Calculated properties

## isolated neutral Al–Ru diatomic system, lowest electronic state found, relative to the separate atoms
scalar-relativistic LDA results
remark: not checked against measurements
interatomic potential energy U(r) at r = 0.5 Å: 1085.5 eV
interatomic potential energy U(r) at r = 0.6 Å: 613.0 eV
interatomic potential energy U(r) at r = 0.7 Å: 371.8 eV
interatomic potential energy U(r) at r = 0.8 Å: 233.1 eV
interatomic potential energy U(r) at r = 0.9 Å: 147.1 eV
interatomic potential energy U(r) at r = 1 Å: 91.49 eV